MgZn2-type Ru2Sm, (0001)-oriented surface, outermost layer a half layer of Ru, subsurface Sm by r2SCAN → E_vac − EF 2.54 eV
MgCa14Ba (space group Amm2, #38), (011)-oriented surface, outermost layer 4 Ca, subsurface Ca3Mg by r2SCAN → E_vac − EF 2.86 eV